First-principles data

With r2SCAN ΔSCF, we obtain for the O atom (of those within 4 Å) whose 1s level changes most at an O vacancy (charge +2) in amorphous In-Ga-Zn oxide (In:Ga:Zn = 4:1:1) (remark: not checked against measurements; a learned potential made the glass; some sites include a lasting rearrangement of the glass) a scatter (1σ) of the core-level O 1s binding-energy shift (over 31 sites) of 0.41 eV.